Q: What does GGA-PBEsol give for orthorhombic RbKCu2O4 (Amm2) (+0.8% biaxial strain in the (001) plane)?
A: The maximum first-shell Rb–neighbour separation r_max is 2.893 Å and the strain component in the direction normal to (001) is -0.586 %.

Task: estimate the GGA-PBE result for orthorhombic Tl5RbCl5Br (Pmmm).
Answer: maximum first-shell Rb–neighbour separation r_max 3.349 Å

Task: estimate the GGA-PBE result for Rb2NiTe2 (Immm) (+2% uniaxial strain along [010]).
Answer: maximum first-shell Rb–neighbour separation r_max 4.747 Å and mean transverse normal strain -0.416 %